1. Zn diffusion along the Σ13 (320)[001] symmetric tilt grain boundary in fcc Cu: DFT-r2SCAN (remark: this method missed its lab check) E_m of the substitutional Zn–Cu vacancy pair along [001] 0.60 eV, E_m of the substitutional Zn–Cu vacancy pair along [2-30] 1.21 eV, migration energy of the Zn interstitial or interstitialcy along [001] 0.94 eV